Computed values

[DFT-HSE06] GaN, pair made of Ga-site In and the Ga vacancy (InGa–VGa), charge -1, spin 1, about Cs symmetry, nucleus: Ga with 4 N at 1.85 to 1.98 Å, 3.3 Å from the atom with the most spin, mean of 2 alike (remark: the isotropic part lacks core polarization): principal ⁶⁹Ga hyperfine value (smallest in size) = -6.47 MHz, principal ⁶⁹Ga hyperfine value (middle in size) = -7.16 MHz, principal ⁶⁹Ga hyperfine value (largest in size) = -7.76 MHz